Task: estimate the r2SCAN on HSE06 geometries result for Pd on Mg's site in MgO in Fm-3m (charge +1, spin 1/2, about D4h symmetry, nucleus: Mg with 6 O at 2.07 to 2.20 Å, 4.24 Å from the atom with the most spin, mean of 4 alike) (remark: the isotropic part lacks core polarization).
Answer: isotropic part of the ²⁵Mg hyperfine tensor -0.64 MHz and axial component b of the ²⁵Mg hyperfine tensor (A_∥ = A_iso + 2b) -0.11 MHz